DFT results

Task: estimate the r2SCAN result for CMn2Sc2Sn2 [C2/m, no. 12].
Answer: mean Bader basin volume (Sc) 11.4 Å³, mean Bader basin volume (Mn) 14.2 Å³, mean Bader basin volume (Sn) 29.5 Å³ and mean Bader basin volume (C) 14.6 Å³

Q: What does r2SCAN give for In2Pd9Te [P4/mmm, no. 123]?
A: The states at the Fermi level is 0.48 per eV per atom.

Task: estimate the r²SCAN+rVV10 result for Au2Sb4Sr3Zn2 [P-3m1, no. 164].
Answer: formation energy -0.81 eV per atom

Task: estimate the r²SCAN+rVV10 result for C12H14O4Zn [Cc, no. 9].
Answer: elastic constant (C46) 3.0 GPa

Task: estimate the r²SCAN+rVV10 result for BaPdSb2Zn [P4/nmm, no. 129].
Answer: states at the Fermi level 0.27 per eV per atom

Task: estimate the r2SCAN result for the Mössbauer signal from 119Sn nuclei in BaPdSn6 [P4/mmm, no. 123].
Answer: mean isomer shift against CaSnO3 or SnO2 2.57 mm/s

Q: What does r2SCAN give for Ag2CeGe2 [I4/mmm, no. 139]?
A: The reflectance (450 nm) is 47 %, the reflectance (550 nm) is 49 %, the reflectance (633 nm) is 52 % and the reflectance (650 nm) is 52 %.

Q: What does r2SCAN give for Cu2HfZn3 [P63/mmc, no. 194]?
A: The electrons per atom (filled shells, Hf 5d) is 3.7, the band centre from the Fermi level (filled shells, Hf 5d) is -2.33 eV, the electrons per atom (filled shells, Cu 3d) is 9.7, the band centre from the Fermi level (filled shells, Cu 3d) is -3.54 eV, the electrons per atom (filled shells, Zn 3d) is 10 and the band centre from the Fermi level (filled shells, Zn 3d) is -7.57 eV.

Q: What does r²SCAN+rVV10 shifted to the HSE06 gap give for Tl3UBr2Cl6 [C2/m]?
A: The refractive index at 589 nm (along b) is 1.71, the refractive index at 589 nm (nearly perpendicular to the ab plane) is 1.80 and the refractive index at 589 nm (at 10° from a) is 2.10.

Task: estimate the r2SCAN result for O6P2Sb [Cmcm, no. 63].
Answer: plasma frequency 1.89 eV, rms Fermi velocity 6.43 ×10⁵ m/s, resistivity times mean free path 101 ×10⁻¹⁶ Ω m², lowest plasma frequency 0.12 eV, highest plasma frequency 3.28 eV and resistivity times mean free path along best axis 34.4 ×10⁻¹⁶ Ω m²

Q: What does r2SCAN give for La2MgCo5B2 [P4/mbm]?
A: The field gradient Vzz (La) is 37.5 ×10²¹ V/m², the field gradient's asymmetry (La) is 0.36, the quadrupole coupling size (La) is 187 MHz, the highest NQR line (La) is 39.5 MHz, the field gradient Vzz (Mg) is 0.45 ×10²¹ V/m² and the field gradient's asymmetry (Mg) is 0.42.

Q: What does r²SCAN+rVV10 give for the Mössbauer signal from 155Gd nuclei in Cl6CrGd [C2, no. 5]?
A: The isomer shift against a source in SmPd3 (Gd) is 0.51 mm/s, the quadrupole coupling (Gd) is 3.80 mm/s, the field gradient Vzz (Gd) is 8.64 ×10²¹ V/m² and the field gradient's asymmetry (Gd) is 0.33.

Q: What does r2SCAN give for Pd2SrZn3 [P6/mmm, no. 191]?
A: The mean Bader charge (Sr) is 1.36 e, the mean Bader charge (Pd) is -0.77 e and the mean Bader charge (Zn) is 0.06 e.

Task: estimate the r2SCAN result for Cu3P8Zr4 [P-4m2, no. 115].
Answer: mean Bader basin volume (Zr) 12.9 Å³, mean Bader basin volume (Cu) 11.8 Å³ and mean Bader basin volume (P) 18.6 Å³

Task: estimate the r2SCAN result for Ti5RhIr6 [Immm].
Answer: formation energy -0.90 eV per atom

Task: estimate the r2SCAN result for ScHf3Cu2 [P4mm].
Answer: volume 18.7 Å³ per atom

Task: estimate the r2SCAN result for La2In8Sn [P4/mmm].
Answer: states at the Fermi level per eV per atom of its element (La 5d) 0.66, states at the Fermi level per eV per atom of its element (La 4f) 0.11, states at the Fermi level per eV per atom of its element (In 5s) 0.080, states at the Fermi level per eV per atom of its element (In 5p) 0.32, states at the Fermi level per eV per atom of its element (Sn 5s) 0.20 and states at the Fermi level per eV per atom of its element (Sn 5p) 0.22

Q: What does r²SCAN+rVV10 give for BiSc3Te8Tl4 [R-3m, no. 166]?
A: The electrons per atom (filled shells, Tl 6s) is 1.9, the band centre from the valence band top (filled shells, Tl 6s) is -5.74 eV, the electrons per atom (filled shells, Tl 6p) is 1.1, the electrons per atom (filled shells, Bi 6s) is 2.0, the band centre from the valence band top (filled shells, Bi 6s) is -11.59 eV and the electrons per atom (filled shells, Bi 6p) is 2.5.

Q: What does r2SCAN give for CuSc5Se4 [I4/m, no. 87]?
A: The mean Bader basin volume (Cu) is 27.7 Å³, the mean Bader basin volume (Sc) is 11.6 Å³ and the mean Bader basin volume (Se) is 29.0 Å³.

Task: estimate the r²SCAN+rVV10 result for BiCoGaLa2 [P4/mmm, no. 123].
Answer: electrons per atom (filled shells, Ga 4s) 1.3, band centre from the Fermi level (filled shells, Ga 4s) -6.48 eV, electrons per atom (filled shells, Ga 4p) 1.9, band centre from the Fermi level (filled shells, Ga 4p) -2.43 eV, electrons per atom (filled shells, Bi 6s) 1.6 and band centre from the Fermi level (filled shells, Bi 6s) -10.72 eV

Q: What does r²SCAN+rVV10 give for Fr2O2Pt [I4/mmm, no. 139]?
A: The volume is 28.4 Å³ per atom.

Task: estimate the r²SCAN+rVV10 result for Bi3La [Cmcm, no. 63].
Answer: colour CIELAB (L*) 83, colour CIELAB (a*) 3, colour CIELAB (b*) 5 and colour CIELAB (C*) 6

Task: estimate the r²SCAN+rVV10 result for AgCl6NaTi [P312, no. 149].
Answer: formation energy -1.66 eV per atom

Task: estimate the r2SCAN result for La2Li2Si3 [Cmcm, no. 63].
Answer: mean Bader basin volume (Li) 3.6 Å³, mean Bader basin volume (La) 23.9 Å³ and mean Bader basin volume (Si) 30.9 Å³

Task: estimate the r2SCAN result for β-NbO5P [Pnma, no. 62].
Answer: bulk over shear modulus 2.50, longitudinal sound speed 8.35 km/s, transverse sound speed 4.26 km/s, mean sound speed 4.78 km/s, Debye temperature 581 K and minimum lattice thermal conductivity 1.6 W/(m K)

Task: estimate the r2SCAN result for Al5CuNi4 [P4/mmm, no. 123].
Answer: mean Bader charge (Ni) -1.92 e, mean Bader charge (Cu) -1.38 e and mean Bader charge (Al) 1.82 e

Q: What does r2SCAN give for B4Co3Ru3Y2 [P2/m, no. 10]?
A: The field gradient Vzz (Y) is 11.7 ×10²¹ V/m² and the field gradient's asymmetry (Y) is 0.46.

Q: What does r2SCAN give for NiRu3As4 [Pm]?
A: The interband ε2 (3 eV) is 16 and the interband ε2 (5 eV) is 15.

Task: estimate the r2SCAN result for Sc6MnSn2 [P-62m].
Answer: absorption of a small sphere in water (400 to 700 nm) 18 μm²/μm³ and absorption of a small sphere in water (700 to 1350 nm) 6.5 μm²/μm³

Task: estimate the r2SCAN result for NiSi2Zr [Cmcm, no. 63].
Answer: field gradient Vzz (Zr) 4.84 ×10²¹ V/m², field gradient's asymmetry (Zr) 0.26, quadrupole coupling size (Zr) 20.6 MHz, highest NQR line (Zr) 6.09 MHz, field gradient Vzz (Ni) 0.86 ×10²¹ V/m² and field gradient's asymmetry (Ni) 0.86

Task: estimate the r²SCAN+U result for InGeWO6 [P42nm].
Answer: sizes of spin moments (with spin-orbit coupling, W) 0.44 μB

Q: What does r2SCAN give for Ba3SrZn [P21/m]?
A: The volume is 52.0 Å³ per atom.